First-principles data

DFT-PBEsol gives K2GeF6 (space group No. 164) (+0.5% axial strain in the [0001] direction) a lowest ω_opt(Γ) (< 0 if imaginary) of 78.00 1/cm, a mean electronic dielectric constant ε_∞ of 2.100, a long-wavelength refractive index n_∞ averaged over polarisation directions of 1.449 and a signed birefringence (n_ε − n_ω) of -0.014. In the lab, unstrained K2GeF6 (P-3m1) shows a refractive index of 1.381 (single crystal, at 589 nm, along c). DFT-r2SCAN predicts that a freestanding sheet of ordered Sn0.5Si0.5S0.5Se1.5 has a lowest ω_opt(Γ) (< 0 if imaginary) of 95.22 1/cm. DFT-PBEsol predicts that ordered Hf0.5Zr0.5N (space group No. 123) (+2% axial strain in the [100] direction) has a lowest ω_opt(Γ) (< 0 if imaginary) of 174.4 1/cm. DFT-PBEsol gives KMgSb (space group No. 129) a lowest ω_opt(Γ) (< 0 if imaginary) of 75.30 1/cm. CHGNet 0.3.0 (machine-learned potential) predicts that C54 NbSi2 has a lowest ω_opt(Γ) (< 0 if imaginary) of -107.6 1/cm. PET-MAD-S 1.6 (machine-learned potential) predicts that B2 RuAl (space group Pm-3m) (+2.4% uniaxial strain along [110]) has a lowest ω_opt(Γ) (< 0 if imaginary) of 295.1 1/cm. PET-MAD-S 1.6 (machine-learned potential) gives PdAu (space group No. 166) (+0.8% (0001) biaxial strain) a lowest ω_opt(Γ) (< 0 if imaginary) of 96.13 1/cm. DFT-PBEsol gives MoSn2 (space group No. 180) (-0.8% (0001) biaxial strain) a lowest ω_opt(Γ) (< 0 if imaginary) of 86.32 1/cm. DFT-PBEsol predicts that SbNbO4 (space group No. 2) (in the AsNbO4 lattice) has a lowest ω_opt(Γ) (< 0 if imaginary) of 53.24 1/cm, a mean electronic dielectric constant ε_∞ of 6.157 and a long-wavelength refractive index n_∞ averaged over polarisation directions of 2.481. As measured, unstrained SbNbO4 (stibiocolumbite, Pna21) has a refractive index of 2.419 (single crystal, at 589 nm, middle principal value). PET-OMAD-S (machine-learned potential) predicts that a freestanding sheet of ordered AlSe0.5S0.5 has a lowest ω_opt(Γ) (< 0 if imaginary) of 62.56 1/cm. DFT-PBEsol gives ScTaO4 (space group P-4m2) a lowest ω_opt(Γ) (< 0 if imaginary) of -125.0 1/cm. AM05 predicts that CuPt-ordered InGaP2 (space group R3m) (at 1.5 GPa) has a lowest ω_opt(Γ) (< 0 if imaginary) of 63.74 1/cm. MACE-MPA-0 (machine-learned potential) predicts that MoCrC2 (space group No. 164) has a lowest ω_opt(Γ) (< 0 if imaginary) of 159.7 1/cm. r2SCAN+SOC predicts that Cs2SnI6 (space group No. 225) has a lowest ω_opt(Γ) (< 0 if imaginary) of 12.09 1/cm. DFT-PBE gives 2H-SiC (space group P63mc) (+0.75% biaxial strain in the (0001) plane) a lowest ω_opt(Γ) (< 0 if imaginary) of 255.7 1/cm. DFT-PBEsol predicts that SiGe (space group P63mc) (-3% biaxial strain in the (11-20) plane) has a lowest ω_opt(Γ) (< 0 if imaginary) of 45.97 1/cm.